single Sn adatom at a square-microfacet (A-type) step on the Ir(111) surface
functional: r2SCAN+rVV10
closest Ir contact distance at the base of the step: 2.76 Å
Bader charge at the foot of the step: 0.68 e
magnitude of the Hirshfeld-partitioned spin moment at the step foot: 0.00 Bohr magnetons